{"formula": "CsAg2SbCl6", "sg": "R3", "xc": "r2SCAN+rVV10", "enthalpy of formation [eV per atom]": -1.16}
{"formula": "NiCu2", "sg": "C2/m", "xc": "DFT (r2SCAN)", "enthalpy of formation [eV per atom]": 0.04}
{"formula": "RaAuO2", "sg": "C2/m", "xc": "DFT (r2SCAN)", "enthalpy of formation [eV per atom]": -1.53}
{"formula": "Cu2UBr6", "sg": "C2/c", "xc": "r2SCAN+rVV10", "enthalpy of formation [eV per atom]": -1.05}